Computed values

(101) face of alpha-cristobalite SiO2 carrying 4.9 hydroxyls per square nanometre as single silanols, surface O atom (bonded to Si, and to W of the adsorbate; 0.1 Å below the adsorbate-free surface's top heavy atom) beside the adsorbed product of the step O-WF5* + Si2H6 → O-WHF4* + SiH2(SiH3)F (earlier: WF6 binds at O-H and loses F as HF), coverage 0.61 per nm² / r2SCAN ΔSCF on r2SCAN+rVV10 geometries (remark: its lab check passed, but had no case like this; the product may have lower forms) / E_B(O 1s) (adsorbate-free surface E_vac = 0, calibrated to one experimental line): 538.11 eV / O 1s core-level shift with respect to the substrate line: 0.14 eV / O 1s core-level shift excluding final-state screening, relative to the same line of the substrate: 0.86 eV / final-state contribution to the O 1s core-level shift relative to the substrate peak: -0.72 eV